DFT results

* Cd2HgSe2Te (010) surface (space group Cm), thickness t = 11.0 Å: DFT-r2SCAN E_surf 0.26 J m-2
* Sc4SiTe3 (space group P2/c), neutral vacant silicon site, supercell of 32 atoms: DFT-PBEsol density of states within about 0.4 eV of the Fermi energy 0.566 states/eV per atom
* SrCa2Mg2Ga2 (space group R-3m), (11-20) surface, 9.7 Å film: DFT-r2SCAN vacuum work function 3.30 eV
* Sr4Fe4O11 (strontium iron oxide) (space group Cmmm), sulfur replacing oxygen (site 1 of 3), substituted fraction x = 1/22: DFT-PBEsol (remark: not the ground state) ΔE_sub 3.31 eV
* intermetallic YAl (space group Pm-3m), neutral aluminum-on-yttrium antisite defect, supercell of 32 atoms, under aluminum-rich conditions: DFT-PBEsol ΔEf 0.17 eV
* WMo2Si6 (tungsten molybdenum silicide) (space group Fmmm), (001) surface, thickness t = 20.3 Å: TASK calculated band gap 0.00 eV
* FeRh2Co (space group I-4m2): MACE-MPA-0 (machine-learned potential) formation energy from the elements 0.02 eV/atom
* Zn7S6Te (space group P1), chlorine replacing sulfur (site 5 of 6), substituted fraction x = 1/12: WC (remark: doubtful: it includes the strain energy of another functional's geometry) ΔE_sub 1.76 eV
* CuBC4N4 (space group P-43m), Pb substituting for B, 1 in 4: DFT-PBEsol average of the 4 shortest interatomic distances from the doping site 2.381 Å, change in average atomic volume 8.333 %
* Hf2TaSe3Te3 (space group P3m1), neutral vacant hafnium site (next to 6 Te), 36-atom supercell, referenced to the pure elements: DFT (LDA) (remark: doubtful: it includes the strain energy of another functional's geometry) ΔEf 4.26 eV
* Au4Cu2Zn3 (space group C2/m), (001) surface, 11.8 Å film: DFT-r2SCAN average nearest-neighbor distance 2.641 Å, slab thickness d between the centres of the outermost atoms 9.676 Å, minimum distance between any two atoms 2.634 Å
* ordered AgSn0.5Ge0.5Br3 (space group R3), neutral hydrogen at an interstitial site, supercell of 40 atoms: DFT-PBEsol largest host-atom relaxation distance 1.671 Å